First-principles data

Task: estimate the r2SCAN result for CuScSnSe3 [C2/m].
Answer: copper 3d occupation number per atom 9.8, VBM-referenced center of mass of the occupied Cu 3d partial DOS -2.29 eV, scandium 3d occupation number per atom 1.7, tin 5s occupation number per atom 1.9, VBM-referenced center of mass of the occupied Sn 5s partial DOS -6.29 eV and tin 5p occupation number per atom 1.6

Task: estimate the r2SCAN result for La3RuRh [P21/c].
Answer: rhodium 4d occupation number per atom 8.4 and barycentre of the filled part of the Rh 4d band referenced to the Fermi energy -2.28 eV

Q: What does r2SCAN give for CaIn [I4/mmm]?
A: The indium 5s occupation number per atom is 1.5, the barycentre of the filled part of the In 5s band referenced to the Fermi energy is -5.34 eV, the indium 5p occupation number per atom is 2.8 and the barycentre of the filled part of the In 5p band referenced to the Fermi energy is -1.70 eV.

Task: estimate the r2SCAN+rVV10 result for C16H28Cl2N4PdS2 [P-1].
Answer: carbon 2p occupation number per atom 3.0, VBM-referenced center of mass of the occupied C 2p partial DOS -5.27 eV, sulfur 3p occupation number per atom 4.1, VBM-referenced center of mass of the occupied S 3p partial DOS -2.16 eV, chlorine 3p occupation number per atom 5.5 and VBM-referenced center of mass of the occupied Cl 3p partial DOS -1.90 eV

Task: estimate the r2SCAN result for Ba2HfO2S2 [I4/mmm].
Answer: sulfur 3p occupation number per atom 5.2 and VBM-referenced center of mass of the occupied S 3p partial DOS -1.15 eV

Task: estimate the r2SCAN+rVV10 result for C22H30O4S2Si2 [P-1].
Answer: hydrogen 1s occupation number per atom 0.7, VBM-referenced center of mass of the occupied H 1s partial DOS -5.47 eV, silicon 3p occupation number per atom 1.9, VBM-referenced center of mass of the occupied Si 3p partial DOS -4.31 eV, carbon 2p occupation number per atom 3.1 and VBM-referenced center of mass of the occupied C 2p partial DOS -4.08 eV

Task: estimate the r2SCAN result for LiCm2OsO6 [P21/c].
Answer: oxygen 2p occupation number per atom 4.9 and VBM-referenced center of mass of the occupied O 2p partial DOS -3.73 eV

Q: What does r2SCAN give for Sc2HfRh5B2 [P4/mbm]?
A: The scandium 3d occupation number per atom is 1.7, the barycentre of the filled part of the Sc 3d band referenced to the Fermi energy is -2.81 eV, the hafnium 5d occupation number per atom is 2.9, the barycentre of the filled part of the Hf 5d band referenced to the Fermi energy is -3.16 eV, the rhodium 4d occupation number per atom is 8.2 and the barycentre of the filled part of the Rh 4d band referenced to the Fermi energy is -3.40 eV.

Q: What does r2SCAN give for Gd3InO6 [Cmc21]?
A: The gadolinium 5d occupation number per atom is 1.2, the VBM-referenced center of mass of the occupied Gd 5d partial DOS is -2.23 eV, the gadolinium 4f occupation number per atom is 7.1, the VBM-referenced center of mass of the occupied Gd 4f partial DOS is -2.06 eV, the indium 5s occupation number per atom is 0.6 and the VBM-referenced center of mass of the occupied In 5s partial DOS is -4.70 eV.

Q: What does r2SCAN give for NiAu14In [Amm2]?
A: The indium 5p occupation number per atom is 2.5 and the barycentre of the filled part of the In 5p band referenced to the Fermi energy is -4.46 eV.

Task: estimate the r2SCAN+rVV10 result for Ba13Sn8Si6As22 [I-42m].
Answer: arsenic 4s occupation number per atom 1.7, VBM-referenced center of mass of the occupied As 4s partial DOS -10.21 eV, arsenic 4p occupation number per atom 4.1 and VBM-referenced center of mass of the occupied As 4p partial DOS -2.27 eV

Q: What does r2SCAN give for YFeRhSi2 [I-4m2]?
A: The silicon 3p occupation number per atom is 2.9 and the barycentre of the filled part of the Si 3p band referenced to the Fermi energy is -3.69 eV.

Task: estimate the r2SCAN result for Y5Au [C2/m].
Answer: yttrium 4d occupation number per atom 2.1, barycentre of the filled part of the Y 4d band referenced to the Fermi energy -1.08 eV, gold 5d occupation number per atom 9.5 and barycentre of the filled part of the Au 5d band referenced to the Fermi energy -5.07 eV

Task: estimate the r2SCAN result for CuZn2Ga8 [P4/mmm].
Answer: copper 3d occupation number per atom 9.7, barycentre of the filled part of the Cu 3d band referenced to the Fermi energy -3.93 eV, zinc 3d occupation number per atom 10, barycentre of the filled part of the Zn 3d band referenced to the Fermi energy -7.79 eV, gallium 4s occupation number per atom 1.2 and barycentre of the filled part of the Ga 4s band referenced to the Fermi energy -5.84 eV

Task: estimate the r2SCAN result for ScAuZn2 [F-43m].
Answer: scandium 3d occupation number per atom 2.4, barycentre of the filled part of the Sc 3d band referenced to the Fermi energy -2.12 eV, gold 5d occupation number per atom 9.6, barycentre of the filled part of the Au 5d band referenced to the Fermi energy -5.16 eV, zinc 3d occupation number per atom 10 and barycentre of the filled part of the Zn 3d band referenced to the Fermi energy -7.52 eV

Q: What does r2SCAN give for BaPt2Si2 [C2/m]?
A: The barium 5p occupation number per atom is 6.0, the barycentre of the filled part of the Ba 5p band referenced to the Fermi energy is -13.87 eV, the platinum 5d occupation number per atom is 9.0, the barycentre of the filled part of the Pt 5d band referenced to the Fermi energy is -4.27 eV, the silicon 3p occupation number per atom is 3.1 and the barycentre of the filled part of the Si 3p band referenced to the Fermi energy is -3.65 eV.